r²SCAN gives Zn2Ti3N in P4_132 a shear modulus of 106 GPa and a Young's modulus of 260 GPa.
r²SCAN+rVV10 predicts that ScCa2AsS2 in I4/mmm has a net moment of 0.00 μB per atom.